Simulation summary

aluminum nitride (P63mc), vacancy on the Al sublattice at a threading edge dislocation (Burgers vector a), Burgers vector 1/3⟨11-20⟩, line along [0001], glide plane (1-100), core structure: 4 ring, one defect per 10.0 Å of line | HSE06 on r2SCAN geometries (remark: not checked against measurements) | transition level above the bulk valence band (+1/0, in the bulk) 1.02 eV | transition level above the bulk valence band (0/-1, in the bulk) 2.05 eV | transition level above the bulk valence band (-1/-2, in the bulk) 2.35 eV | transition level above the bulk valence band (-2/-3, in the bulk) 2.93 eV
dissociation of adsorbed SiBr4 into adsorbed SiBr3 and adsorbed Br on the Si-terminated (021) surface of C49-TiSi2 (indexed with a < c < b) | r2SCAN+rVV10//rev-vdW-DF2 (remark: the same calculation in rev-vdW-DF2 missed its lab check) | activation barrier from the adsorbed reactant 0.45 eV | energy of the transition state relative to the gas-phase reactant 0.00 eV